compound; symmetry; case; functional; remark; result; expt.
tetragonal HgSc4Zr; No. 123; -; DFT (LDA); -; density of states within about 0.4 eV of the Fermi level 1.463 states/eV per atom; -
9R-BaO3Ru; -; under +5.4% shear between [1-100] and [11-20]; DFT-r2SCAN; -; "density of states within about 0.4 eV of the Fermi level 0.584 states/eV per atom; energy relative to the unstrained cell 6.835 meV/atom; shear stress 2.893 GPa"; -
In5B2PSb6; R3m; -; DFT-PBEsol; -; density of states within about 0.4 eV of the Fermi level 0.109 states/eV per atom; -
orthorhombic IrMnRhTa; No. 47; -; DFT-HSE06; doubtful: it relaxed to a cell whose proportions differ from the given one's by over 8%; "density of states within about 0.4 eV of the Fermi level 0.327 states/eV per atom; spin polarisation near the Fermi level -66.25 %; largest spin moment on one atom 4.136 μB; energy of mixing from TaMnIr2 and TaMnRh2 in the P4/mmm structure -5.353 meV/atom"; -
ZrPd2Al; Immm; -; DFT-PBEsol; -; "density of states within about 0.4 eV of the Fermi level 0.582 states/eV per atom; highest zone-centre vibration of the computed cell 281.6 cm⁻¹"; -
Co6Zn3Si2Ge; Cmmm; +2% biaxial strain in the (001) plane; DFT (LDA); -; density of states within about 0.4 eV of the Fermi level 0.572 states/eV per atom; -
Cd3Mn3Se4Te2; P3m1; -; DFT (LDA); not the ground state; "density of states within about 0.4 eV of the Fermi level 0.442 states/eV per atom; spin polarisation near the Fermi level -75.60 %; largest spin moment on one atom 4.290 μB"; -
trigonal B2GaN2P; No. 156; -; r2SCAN+rVV10; -; density of states within about 0.4 eV of the Fermi level 0.092 states/eV per atom; -
monoclinic Nb2PtTa2; No. 8; -; OFR2; -; density of states within about 0.4 eV of the Fermi level 0.799 states/eV per atom; -
rhombohedral Ge7Pb3Si4; No. 160; -; DFT-r2SCAN; -; density of states within about 0.4 eV of the Fermi level 0.139 states/eV per atom; -
tetragonal As3Ca4Cu4Sb; No. 107; at 10 gigapascals; DFT-PBEsol; -; density of states within about 0.4 eV of the Fermi level 0.144 states/eV per atom; -
hcp In; -; -; vdW-DF-C09; -; density of states within about 0.4 eV of the Fermi level 0.468 states/eV per atom; -
monoclinic GaSeSn; No. 12; -; rVV10; -; density of states within about 0.4 eV of the Fermi level 0.286 states/eV per atom; -
trigonal Pt3S5Te3Zr; No. 156; -; rVV10; -; "density of states within about 0.4 eV of the Fermi level 0.328 states/eV per atom; shear modulus (Hill average) 27.18 GPa; Young's modulus (Hill average) 68.06 GPa; elastic constant C11 133.4 GPa; elastic constant C12 40.17 GPa; elastic constant C13 26.54 GPa"; -
monoclinic HfPt10Ta; No. 12; -; DFT-HSE06; -; density of states within about 0.4 eV of the Fermi level 0.557 states/eV per atom; -
tetragonal Ge3Nb4Ni4Si; No. 107; +1.5% strain along [110], no Poisson relaxation; DFT-r2SCAN; -; "density of states within about 0.4 eV of the Fermi level 0.706 states/eV per atom; energy relative to the unstrained cell 2.897 meV/atom; uniaxial stress, positive in tension 4.153 GPa"; -
hexagonal Pd3SrZn2; No. 191; -; DFT-r2SCAN; -; "density of states within about 0.4 eV of the Fermi level 0.301 states/eV per atom; highest zone-centre vibration of the computed cell 244.4 cm⁻¹"; -
monoclinic CdGa2Hf; No. 12; -; N12; -; density of states within about 0.4 eV of the Fermi level 0.326 states/eV per atom; -
trigonal Nb2S8TaW; No. 156; -; r2SCAN+D3(BJ); -; density of states within about 0.4 eV of the Fermi level 0.506 states/eV per atom; -
trigonal N3NbTiZr; No. 149; -; DFT-HSE06; -; density of states within about 0.4 eV of the Fermi level 0.404 states/eV per atom; -
orthorhombic Te; No. 69; -; vdW-DF-cx; -; "density of states within about 0.4 eV of the Fermi level 0.686 states/eV per atom; highest zone-centre vibration of the computed cell 135.2 cm⁻¹"; -
CaCdCu4O6; Pmm2; -3% biaxial strain in the (100) plane; DFT-PBEsol; -; "density of states within about 0.4 eV of the Fermi level 0.288 states/eV per atom; energy relative to the unstrained cell 7.131 meV/atom; mean in-plane stress, positive in tension -3.292 GPa"; -
orthorhombic GaIrLiNi; No. 44; -; BEEF-vdW; -; density of states within about 0.4 eV of the Fermi level 0.401 states/eV per atom; -
monoclinic HfSe8Ta2Zr; No. 12; -; vdW-DF-cx; -; density of states within about 0.4 eV of the Fermi level 0.378 states/eV per atom; -
tetragonal MnSn2; No. 140; -; DFT-HSE06; -; "density of states within about 0.4 eV of the Fermi level 0.438 states/eV per atom; spin polarisation near the Fermi level -17.92 %; largest spin moment on one atom 4.251 μB"; ordered moment 2.33 μB (for Mn)
monoclinic ordered ReS1.2Se0.8; No. 8; -; MGGAC; -; density of states within about 0.4 eV of the Fermi level 0.327 states/eV per atom; -
AgPt3Cu2Al2; Fmmm; -; DFT-r2SCAN; -; "density of states within about 0.4 eV of the Fermi level 0.261 states/eV per atom; highest zone-centre vibration of the computed cell 284.7 cm⁻¹"; -
orthorhombic C2N4NbTa5; No. 38; -; AM05; -; density of states within about 0.4 eV of the Fermi level 0.245 states/eV per atom; -
C16 Al2Cu; -; -; WC; -; density of states within about 0.4 eV of the Fermi level 0.337 states/eV per atom; -
tetragonal AgCa10Cu; No. 139; -1.2% biaxial strain parallel to (110); DFT-r2SCAN; -; "density of states within about 0.4 eV of the Fermi level 0.963 states/eV per atom; energy relative to the unstrained cell 1.486 meV/atom; mean in-plane stress, positive in tension -0.572 GPa"; -
orthorhombic C2Y; No. 65; -; r2SCAN+SOC; doubtful: the cells may differ in a second way, such as a distortion that only some of them made, so their differences needn't come from the stated change; density of states within about 0.4 eV of the Fermi level 0.298 states/eV per atom; -
hexagonal Hf2In; No. 194; -; DFT-PBEsol; -; "density of states within about 0.4 eV of the Fermi level 0.971 states/eV per atom; shear modulus (Hill average) 52.18 GPa; Young's modulus (Hill average) 136.2 GPa; elastic constant C11 193.9 GPa; elastic constant C12 111.8 GPa; elastic constant C13 51.97 GPa"; -